Simulation summary

r²SCAN gives Sc5Pt3C (P63/mcm) a magnetization M of 0.00 μB per atom.
r²SCAN gives orthorhombic WI2Cl2 (Cmmm) an E_f of -0.53 eV per atom.
PBE predicts that orthorhombic Ba2SiO3S (Cmc2_1) has a magnetization M of 0.00 μB per atom.
r²SCAN+U predicts that monoclinic MnLi3Cl6 (C2) has an E_f of -1.70 eV per atom.
r²SCAN+rVV10 predicts that Ag4PbHgO4 (C2) has a crystallographic density Dx of 9.10 g/cc, an energy relative to the most stable decomposition products of 64 meV per atom and an energy of cohesion of 3.21 eV per atom.
r²SCAN+D4 gives monoclinic AsOCl3 (P2_1/m) a theoretical bandgap energy of 3.40 eV.
r²SCAN, from the elastic constants gives tetragonal NpF5 (I4/m) a longitudinal sound velocity vl (polycrystalline average) of 2.61 km s⁻¹, a vt (polycrystal) of 1.54 km s⁻¹ and an elastic Debye temperature of 152 K.
r²SCAN+rVV10 predicts that trigonal Ta2PbS2 (P-3m1) has a theoretical bandgap energy of 0.00 eV.